Crystal & Space group & Method & Superconducting temperature by anisotropic Eliashberg theory [K] & measured \\
\hline
A15 Mo$_3$Os & - & anisotropic Eliashberg theory in PBEsol & 16.6 & superconducting temperature 12.7 K (A15, highest reported, composition may deviate from 3:1) \\
C15 YIr$_2$ & - & anisotropic Eliashberg theory in PBEsol & 0.0 & superconducting temperature 2.18 K \\
Tc$_6$RuRh & P$\bar{6}$m2, #187 & anisotropic Eliashberg theory in PBEsol & 5.8 & - \\
HfTi$_2$N$_3$ & P$\bar{3}$m1, #164 & anisotropic Eliashberg theory in PBEsol & 7.5 & - \\